DFT results

With HSE06 (partly with r²SCAN force constants) + T-matrix and Boltzmann transport, we obtain for As_i in 4H-carborundum (polytype 4H, defect charge +5, excl. free-carrier scattering, directional avg.) (remark: the same calculation in r2SCAN missed its lab check on dopants that give free carriers; the defect's scattering is probably a little low; from a small supercell, whose images affect the defect strongly) a lattice thermal conductivity at 300 K (1e17 defects/cm³) of 470 W/(m K), a lattice thermal conductivity at 300 K (1e18 defects/cm³) of 453 W/(m K), a lattice thermal conductivity at 300 K (1e19 defects/cm³) of 354 W/(m K) and a lattice thermal conductivity at 300 K (1e20 defects/cm³) of 176 W/(m K).